Simulation summary

We ran HSE06 hybrid DFT on a vacancy of Ga in zinc-blende GaP [F-43m] (charge 0, spin 3/2, about Td symmetry, nucleus: P with 3 Ga at 2.36 Å, with the most spin, mean of 4 alike) (remark: the isotropic part lacks core polarization) and found that its isotropic hfcc a(³¹P) is 160 MHz and its ³¹P anisotropic hyperfine coupling constant b (A∥ = a + 2b) is 58.8 MHz.